Within MACE-MPA-0 (machine-learned potential), YScN2 [P4/mmm] (under +3.6% shear between [001] and [110]) is found to have a frequency of the lowest Γ-point optical mode (negative values denote imaginary frequencies) of -94.94 1/cm.